Computed values

r2SCAN run on Bi atom inserted into amorphous TaB2, starting positions at the largest voids, after relaxation, mean over sites (remark: a learned potential made the glass) finished: net Bader charge on Bi in the relaxed resting position = 0.21 e, volume enclosed by the zero-flux surfaces around Bi at its equilibrium site = 20.4 Å^3, Bi magmom, relaxed site = 0 Bohr magnetons, shortest interatomic distance from Bi after relaxation = 2.43 angstrom
HISS run on Si on Hf's site near the interface of HfO2 on Si(001), 6.2 Å into the amorphous HfO2 from interface 1, the upper (001) face of Si against HfO2, at a site bonded to 6 O, Fermi level at the VBM of Si, against Si and hcp Hf (remark: one site in one model; not converged with the cell's size; a hybrid's energy for a metal is a doubtful reference; not checked against measurements) finished: defect formation energy E_f for q = 0 = 1.65 eV
harmonic transition-state theory on optB88-vdW//rev-vdW-DF2 run on reaction Al(CH3CH(CH2)CH3)Cl2* → Al(CH3CH(CH2)CH3)Cl* + Cl* on Al-terminated D023-ZrAl3(110) (remark: the same calculation in rev-vdW-DF2 missed its lab check on barriers) finished: lg(k_fwd/s⁻¹) at 200 °C = 11.5, lg(k_fwd/s⁻¹) at 300 °C = 11.7, lg(k_fwd/s⁻¹) at 400 °C = 11.9, log10 of the backward rate constant in site⁻¹ s⁻¹ at 300 °C and unit coverages = 11.4, log10 of the reactive uptake coefficient per gas-surface collision at T = 300 °C = 0.0
HSE06 run on ordered Hf0.5Zr0.5O2 (Pc, No. 7), La-for-Zr substitution next to a W-for-Hf substitution, polar orthorhombic phase, Hf and Zr in alternate (001) planes, charge -2, spin 3/2, about C1 symmetry, nucleus: Zr with 7 O at 2.05 to 2.25 Å, 3.38 Å from the atom with the most spin (remark: not checked against measurements) finished: CQ(⁹¹Zr) = -15.7 MHz, asymmetry parameter η = 0.86
r2SCAN run on m-ZrO2, C-for-O substitution next to a N-for-O substitution, C1-symmetric defect at the 3-fold O site, q = +1 finished: C-N bond distance at the defect site = 1.276 angstrom, total spin magnetic moment = 0 Bohr magnetons
r2SCAN+rVV10//rev-vdW-DF2 run on the reaction Ti(CH3NCH2)(N(CH3)2)* → Ti(N(CH3)2)* + CH3NCH2* on Si/Ti-terminated Ti5Si3(0001) (remark: this method puts whole depositions too far uphill; run without spin, with rev-vdW-DF2's change with spin added; the program warned about an electronic state) finished: reaction energy at infinite separation of the adsorbed species = 0.40 eV
ωB97M-V/SMD//B3LYP-D4 with 12 explicit outer waters run on ligand substitution [VO(H2O)5]²⁺ + SO4²⁻ ⇄ [VO(SO4)(H2O)4]⁰ + H2O in aqueous medium, ligand, in any protonation state: sulfate (remark: this method missed its lab check; the method's mean absolute error on like measurements is 2.5 log units; a structure keeps a stray imaginary mode) finished: log₁₀ K_bind (25 °C) = 3.3, standard reaction free energy ΔG° at 25 °C = -18.7 kJ/mol
HSE06 run on wurtzite GaN (P63mc), Mn on Ga's site next to Sc on Ga's site, charge -1, spin 5/2, about Cs symmetry, nucleus: Ga with 4 N at 1.90 to 1.97 Å, 3.18 Å from the atom with the most spin, mean of 2 alike (remark: the isotropic part lacks core polarization) finished: smallest-magnitude principal value of the ⁶⁹Ga hyperfine tensor = 6.45 MHz, ⁶⁹Ga A-tensor eigenvalue of intermediate magnitude = 7.23 MHz, gallium-69 hyperfine parameter along the principal axis of strongest coupling = 8.63 MHz
CCSD(T)//ωB97X-D3(BJ) run on the gas-phase protolysis Pt(CH2CHCH2)2 + CH3CH2OH → Pt(CH2CHCH2)(CH3CH2O) + CH3CHCH2 (remark: the same calculation in ωB97M-V missed its lab check on transition metals' reaction enthalpies) finished: ΔrH(298 K) = 62.4 kJ/mol
r2SCAN run on an extra Si atom in amorphous Zr41Si11N48, relaxed from the largest voids, mean over sites (remark: a learned potential made the glass) finished: Si Bader charge in the transition state for the lowest-barrier migration hop = 0.17 e, V_Bader(Si) at the lowest-barrier saddle point = 18.2 Å^3, μ(Si) at the saddle point, lowest-barrier hop = 0 Bohr magnetons, distance from Si to its nearest atom at the easiest hop's saddle = 1.98 angstrom
HISS run on interstitial C near the interface of amorphous Al2O3 on amorphous InGaZn4O7, 5.7 Å into the amorphous InGaZn4O7 from interface 2, bonded to 3 O at charge +4, bonded to 1 In + 2 O at charge +2, Fermi level at the VBM of amorphous InGaZn4O7, against graphite (remark: one site in one model; includes a wider rearrangement of the stack; not converged with the cell's size; an unsure charge correction; its depth differs with its charge; not checked against measurements) finished: defect formation energy E_f for q = +4 = -9.59 eV
transition-state theory on r2SCAN+rVV10 run on amorphous phase of Si4O5N2, reaction Si-N + HCl → Si-Cl + H-N of one molecule with one Si-N bond, single representative site, d(Si–N) = 1.73 Å, attacked Si coordination: 2 O + 2 N, leaving N coordination: 3 Si, ∠Si–N–Si = 107° and 129° to the breaking bond (remark: not checked against measurements; a learned potential made the glass; the attacked bond doesn't fully break; no tunnelling or back reaction) finished: log10 prefactor (s⁻¹, incl. ZPE term, 900 °C) = 11.9
transition-state theory on HSE06-D3(BJ)//r2SCAN+rVV10 run on clean InN (10-10), reaction GaCl3(g) → GaCl2* + Cl* (dissociative adsorption; GaCl2 goes to the In atom and Cl to the N atom) at two top atoms that face each other across a trough (bare In and bare N), surface supercell of 1.61 nm² (remark: r2SCAN+rVV10 missed its lab check on barriers; a carrier lies partly on the slab's underside; its electronic state is in doubt) finished: log10 of the rate constant in s⁻¹ from the adsorbed state at 400 °C = -7.0, log10 of the rate constant in s⁻¹ from the adsorbed state at 550 °C = -3.3, log10 of the rate constant in s⁻¹ from the adsorbed state at 700 °C = -0.7
r2SCAN on r2SCAN+rVV10 geometries run on Si0.5Ge0.5(100)(2×1) surface with one hydrogen atom bonded to each end of every dimer, Cl atom (in BCl2; bonded to B; one of 2 alike) of the adsorbed product of the step Si-H* + BCl3 → Si-BCl2* + HCl, surface concentration Γ = 0.82 nm⁻² (remark: one random arrangement of the alloy; the product may have lower forms) finished: Bader charge on Cl in the ground state = -0.71 e, Bader charge of Cl with the core hole (hole charge included) = 0.00 e, increase in the adsorbate's Bader electron population with the core hole (an overestimate of the charge transfer) = 0.40
HSE06-D3//r2SCAN+rVV10 run on adsorbed SiH2I2 on a bare β-Si3N4 (0001) surface, coverage 0.67 per nm², reacted: split into SiH2I (on N and Si) and I (on Si), 1 I-Si bond opened (remark: not checked against measurements; the surface is metastable, as it has a lower form; other products may be lower) finished: E_ads for reactive adsorption from the gas phase (negative if exothermic) = -4.31 eV
optB86b-vdW run on AcBbA BcCaB to AcBbA CaAbC sliding transition in a bilayer of α-In2Se3-type In2S3 with the fourfold sides facing, biaxial strain of -4%, stacking sequence read from the bottom up, capital letters denote anions (remark: not checked against measurements; a layer's own planes slip at some shifts, so it may keep its form only by symmetry) finished: lattice parameter fixed to that of the isolated monolayer at the same strain = 3.727 angstrom, change in electrostatic potential difference across the slab (vacuum above minus vacuum below) = 9.3 mV, switchable vertical polarization in 2D (half the absolute difference in areal dipole density between the two states) = 0.041 pC/m
LAK on r2SCAN geometries run on GaP (F-43m) with a substitutional sulfur concentration of 1.5×10²¹ cm⁻³ (6.25% of the phosphorus sublattice), periodic dopants in the neutral charge state, lattice vectors of the r2SCAN-relaxed undoped host, spin-orbit effects omitted (remark: not checked against measurements) finished: ΔE of the lowest split CBM level (doped minus undoped) = -0.097 eV, spectral weight (split conduction band edge, lowest level) = 85 %, dopant-induced shift of the second-lowest CBM sublevel = 0.267 eV, spectral weight of the second-lowest sublevel of the split CBM = 13 %
RPBE run on rhenium at the Σ9 (114)[1-10] symmetric tilt grain boundary in bcc tungsten, 0.85 nm² per solute atom (remark: only its sign in r2SCAN was checked against measurements) finished: effect of solute on work of separation, per solute atom, Rice-Wang (positive = cohesion-enhancing, negative = embrittling), ground-state solute site on either fracture surface = 0.29 eV
HSE06-D3(BJ) on r2SCAN+rVV10 geometries run on one H atom on free-standing monolayer 1H-WSe2 with two Se vacancies, one in each face and as close as they can be, at the transition state for passing through finished: total spin magnetic moment = 1 Bohr magnetons, calculated Γ-point energy gap Eg in a supercell with 79 sheet atoms = 0.88 eV
r2SCAN run on InGaZnO4 (amorphous), O atom (bonded to 1 In and 2 Zn; 3.78 Å from the defect) at an O vacancy holding one H (charge -1; as H on metal; the missing O was bonded to 2 Ga and 1 Zn; nearest metals Ga at 1.5 Å, Ga at 1.5 Å, Zn at 2.0 Å, Zn at 3.8 Å and In at 3.8 Å) (remark: not checked against measurements; a learned potential made the glass; metals trap two of the electrons, and in HSE06 such forms are almost never as stable as charge +1; without the cell's charged background, about 0.2 eV higher per unit of positive charge; with the core hole its sign may differ) finished: initial-state O 1s core-level binding energy shift relative to the O average in the defect-free film = -0.67 eV, defect-induced initial-state shift in the O 1s binding energy of the same atom = 0.03 eV
r2SCAN run on hexagonal MoP (P-6m2, No. 187), free-standing 1.13 nm thick (11-20) film, 7 layers of atoms, upper face decorated with ordered chlorine adatoms (5.6 nm⁻²), J ∥ [1-100], T = 300 K (remark: not checked against measurements; magnetic here, unlike the bulk, perhaps spuriously; functionals differ widely on its moments; the adsorbed atoms are so close that they probably repel and overlap) finished: G_ball/W = 4.10 G₀/nm, ballistic conductance per unit cross-sectional area = 0.280 ×10¹⁵ S/m², ballistic conductance per unit area normalised by its bulk value = 0.472, conductivity ratio σ/σ_bulk assuming equal, constant relaxation times = 0.207, majority-spin fraction of the ballistic conductance = 56 %, G_bal/G_bal,clean along the same crystal direction = 0.941
RPBE run on Au diffusion along the coincidence interface of Rh(111) with Ti-terminated TiN(111), matched at 16:13 surface cells, rotated by 13.9°, TiN strained by -0.4% and -0.4% (remark: the same calculation in r2SCAN missed its lab check; an idealized interface; metastable, as the host can rebuild around the defect) finished: energy of the Au_Rh–V_Rh pair relative to the most stable Au state there = 1.21 eV
r2SCAN+rVV10 run on polar Pca2₁ orthorhombic Hf0.5Zr0.5O2, uniform switching through the tetragonal structure, (011) film, ε_biax = -2%, one quasirandom Hf16Zr16O64 cell (remark: this method missed its lab check; real films switch at far lower fields) finished: intrinsic coercive field for forward switching, from the steepest slope of the energy path = 13.7 MV/cm, intrinsic Ec from the steepest slope of the path (backward) = 14.5 MV/cm
r2SCAN run on Ru (Fm-3m), in tension along [221], other stresses relaxed (remark: past the first instability in r2SCAN) finished: shortest Ru–Ru bond length at peak stress among bonds present in the unstrained crystal = 2.64 angstrom, maximum Ru-Ru distance at maximum stress among pairs that are neighbors at zero strain = 3.07 angstrom